Calculated properties

| compound | space group | functional | mean distance d_avg of the 6 nearest atoms from the Si site [Å] |
|---|---|---|---|
| Hf2SiN3 | C2/m, No. 12 | DFT (PBEsol) | 2.009 |
| ordered Si0.75Ge0.25O2 | C2/m, No. 12 | DFT (PBEsol) | 1.788 |
| SiHfCN | Cm, No. 8 | r2SCAN meta-GGA | 2.208 |
| ordered Sn0.5Si0.5SSe | P2/m, No. 10 | PBE+D3(BJ) | 2.449 |
| PbSi9 | C2 | DFT (PBEsol) | 2.600 |
| VTiTa2Si4 | P2/m, No. 10 | DFT (PBEsol) | 2.514 |
| ZnSiO3 | C2/m | PBE+D3(BJ) | 1.812 |
| H2CdSiO4 | Pm | DFT (PBEsol) | 1.836 |